Calculated properties

Q: What does rev-vdW-DF2 give for HCHO* → CH2* + O* on Ru(0001) precovered with 2.9 PF3/nm² (A = 1.02 nm²)?
A: The breaking C-O bond distance at the TS is 1.96 Å, the absolute value of the transition-state imaginary frequency, frozen slab is 481 cm-1, the net Bader charge of the adsorbate at the transition state is -0.79 e and the ZPVE correction to the forward barrier height is -0.08 eV.

Q: What does rev-vdW-DF2 give for the reaction CCCH2CH2CH(O)CO* → CCCH2CH2CH(C)O* + O* on Ir(100)?
A: The breaking C-O bond distance at the TS is 1.92 Å, the absolute value of the transition-state imaginary frequency, frozen slab is 379 cm-1, the net Bader charge of the adsorbate at the transition state is -1.56 e and the ZPVE correction to the forward barrier height is -0.06 eV.

Task: estimate the rev-vdW-DF2 result for the surface reaction HCHO_ads → CH2_ads + O_ads on C54-type TiSi2(131) terminated by both Si and Ti atoms (axis convention a < b < c).
Answer: breaking C-O bond distance at the TS 1.89 Å, absolute value of the transition-state imaginary frequency, frozen slab 472 cm-1, net Bader charge of the adsorbate at the transition state -1.49 e and ZPVE correction to the forward barrier height -0.08 eV